Calculated properties

| crystal | case | method | remark | log₁₀ of the net reaction rate per surface site (s⁻¹) at 150 °C, side reactions ignored | log₁₀ of the net reaction rate per surface site (s⁻¹) at 250 °C, side reactions ignored | log₁₀ of the net reaction rate per surface site (s⁻¹) at 350 °C, side reactions ignored | log₁₀ of the net reaction rate per surface site (s⁻¹) at 450 °C, side reactions ignored |
|---|---|---|---|---|---|---|---|
| non-crystalline SiO2 with 4.1 surface OH groups per square nanometer | reaction OH* + imidazole → N2C3H3* + H2O, supercell area 1.45 nm², p_gas = 10 Pa | transition-state theory on optB88-vdW//r2SCAN+rVV10 | r2SCAN+rVV10 missed its lab check on sticking probabilities; one patch of a glass that a learned potential made; the adsorbed and transition states count from slightly different forms of the surface; the reference surface relaxed to a lower form; the slab has a lower form | -12.8 | -8.3 | -6.7 | -5.9 |